Formula & System & Method & Remark & Mean QTAIM (Bader) atomic charge in the starting surface, surface Zr subsequently bonded to 1 added H [e] & Mean net atomic charge (Bader) after modification, surface Zr with 1 added H neighbors [e] & Initial mean bond distance to back-bonded N neighbours, intact bonds, for surface Zr that takes up 1 added H [Å] & Mean bond distance from surface Zr carrying 1 added H to its back-bonded N neighbors, intact bonds, after modification [Å] \\
\hline
H/ZrN(100) with 7.2 H atoms nm⁻² adsorbed on the originally clean surface & simulation cell with a 0.84 nm² cross-section parallel to the surface & r2SCAN+rVV10 & a rebuilt layer, which a real surface needn't reach & 1.99 & 2.17 & 2.268 & 2.277 \\